Simulation summary

Calculations on V(Cl)^{0} in ZrPCl [P3m1] ((0001)-oriented, in-plane biaxial strain of +2.4%, supercell size 27 atoms) with PBE+D3(BJ) yield a largest spin moment on one atom of 0.063 μB. Calculations on Co(Ge)^{0} (next to 3 Co and 6 Ti) in Ti3Co3Ge2Si [P3] (27-atom host supercell, chemical potentials taken from the elemental phases) with GGA-PBEsol yield a defect formation energy of 1.81 eV.